Computed values

bcc Mo(110) with a single S adatom per supercell, slab supercell with a 112 Å² surface area per side | r2SCAN meta-GGA | mean Mo-S nearest-neighbour distance for bonds between added atoms and the substrate: 2.57 Å